Calculated properties

compound	symmetry	theory	calculated band gap minus the self-trapped hole level depth [eV]
Ca2Ta2O7	Fd-3m	derived from HSE06, and from the study of self-trapping (r2SCAN+rVV10, with the carrier's self-interaction removed)	2.47
Al(OH)3	P212121	derived from HSE06, and from the study of self-trapping (r2SCAN, with the carrier's self-interaction removed)	4.09